compound & symmetry & functional & total energy with respect to the P63mc structure [meV per atom] \\
\hline
CdZnS2 & P-4m2 & PBEsol & -15.06 \\
SrCaNCl & R3m, no. 160 & r2SCAN & -4.96 \\